First-principles data

r²SCAN+rVV10 run on P42/nmc ZrO2 containing 3.12 cation% Si and non-compensating O vacancies on 3.12% of the O sublattice, stress-free, Zr31SiO62 SQS supercell, one configuration finished: unit-cell volume per cation site = 33.23 Å3
CCSD(T)//PBE0-D3(BJ) run on gas-phase reaction [LiF]2 → 2 LiF finished: ΔH_diss at 298 K = 253.5 kJ/mol
LC-ωPBE-D3(BJ)/SMD//B3LYP-D4 run on Ga(OH)2(H2O)-NHGa(OH)2(H2O) + HF2⁻ + NH4⁺ reaction (aqueous, Ga-N cleavage, GaN cluster model), 3 additional explicit water molecules, 1 M preassociated etchant, incoming ligand binds to the metal first (remark: this method missed its lab check; the change with temperature is unreliable; the metal has fewer neighbors than in many solids, so may react far more easily than its film; the metal may hold too few waters; ωB97M-V's barriers on metals are below measured ones; forms with a further bridge, which can be much lower, were left out) finished: log₁₀(k_TST/s⁻¹) per bond (80 °C, [preassociated etchant] = 1 M) = 3.8
a collision-limit estimate on PBE0-D3(BJ) run on gas-phase reaction GaMe2(nBu) → GaMe2 + nBu (remark: not checked against measurements) finished: log10 of the upper limit to the high-pressure-limit rate constant (s⁻¹) at 200 °C = -11.7, log10 of the upper limit to the high-pressure-limit rate constant (s⁻¹) at 300 °C = -6.2, log10 of the upper limit to the high-pressure-limit rate constant (s⁻¹) at 400 °C = -2.3
HSE06 on r²SCAN geometries run on In-Ga-Zn oxide (amorphous, 1:3:2 metal atomic ratio), O atom (bonded to 1 Ga and 2 Zn; 3.33 Å from the defect) at an O vacancy (charge +2; the missing O was bonded to 3 Ga; nearest metals Ga at 1.7 Å, Ga at 1.9 Å, Zn at 3.1 Å, Zn at 3.3 Å and Ga at 3.4 Å) (remark: such values missed their lab check; a learned potential made the glass; includes a lasting rearrangement of the glass) finished: ¹⁷O QCC (C_Q) = 4.50 MHz
DFT-r2SCAN run on In-Ga-Zn oxide (amorphous, 1:4:1 metal atomic ratio), O atom (bonded to 3 Ga; 3.81 Å from the defect) at interstitial H (charge -1; as a hydroxyl; nearest metals Ga at 2.4 Å, Zn at 2.5 Å, Zn at 2.5 Å, Ga at 2.8 Å and In at 3.0 Å) (remark: such values missed their lab check; a learned potential made the glass; it may ionize in a larger cell; metals trap two of the electrons, and in HSE06 such forms are almost never as stable as charge +1) finished: ¹⁷O QCC (C_Q) = 5.52 MHz, electric field gradient asymmetry parameter = 0.07
rev-vdW-DF2 run on decomposition of adsorbed Al(N(CH3)2)(CH3)2 to adsorbed Al(CH3)2 and N(CH3)2 on aluminum-terminated Al3Ta(110) finished: r(Al···N) of the scissile bond in the transition structure = 2.93 Å, modulus of the imaginary harmonic frequency of the transition structure on a rigid slab = 171 cm-1, Q_ads^TS (Bader, net) = -1.10 e, zero-point energy correction to the forward activation energy = -0.05 eV
B3LYP-D4/C-PCM run on third transition state in the aqueous cleavage of the Zn-O bond of Zn(OH)(H2O)2-OIn(OH)2(H2O) (a cluster model of an oxide of In, Ga, Zn or Sn, such as IGZO or ITO) by HF2⁻, 3 further explicit waters, etchant at 1 mol/L, a path on which the metal first binds the new group; at this point: Zn-O breaks finished: Zn–O distance to the leaving group = 2.938 Å, magnitude of the imaginary wavenumber = 86 cm-1
HSE06 on r²SCAN geometries run on InGaZnO4 in a low-density amorphous state at 4.75 g/cm³, O atom (bonded to 1 In, 1 Ga and 1 Zn; 2.75 Å from the defect) at interstitial H (charge -1; as a hydroxyl; nearest metals Zn at 2.6 Å, In at 2.7 Å, Ga at 2.7 Å, Zn at 2.8 Å and Ga at 2.9 Å) (remark: such values missed their lab check; a learned potential made the glass; metals trap two of the electrons, and in HSE06 such forms are almost never as stable as charge +1; includes a lasting rearrangement of the glass) finished: ¹⁷O QCC (C_Q) = 4.54 MHz
DFT-PBEsol run on rutile polymorph of TiO2, (100) film strained 25% of the way to the lattice of WO2, space group C2, the ideal rutile cell's axes, single domain at 0 K and fixed strain (remark: the same calculation in r2SCAN+rVV10 missed its lab check; its symmetry isn't settled; undoped rutile TiO2 comes out much too soft) finished: cross-plane relative permittivity εr from the D–E chord between ±1 MV/cm = 224, change in out-of-plane polarization from 0 to 1 MV/cm = 19.73 μC/cm2, stored energy density at an out-of-plane field of 1 MV/cm = 9.16 J/cm³
vdW-DF2 run on Sn(NMe2)4 adsorbed on bare TiN(100), coverage 0.86 per nm², reacted: split into SnC6H18N3 (on Ti) and C2H6N (on Ti), 1 Sn-N bond opened (remark: the same calculation in r2SCAN+rVV10 missed its lab check; other products may be lower) finished: reactive adsorption energy relative to the gas-phase molecule (negative = exothermic) = -4.26 eV
ωB97X-D3(BJ) run on gaseous AlCl2(AsH3)⁺, singlet, cation of: (arsine)dichloroaluminium finished: Al Hirshfeld charge = 0.61 e, Hirshfeld charge on each Cl atom = -0.09 e, Hirshfeld charge on the arsine ligand = 0.57 e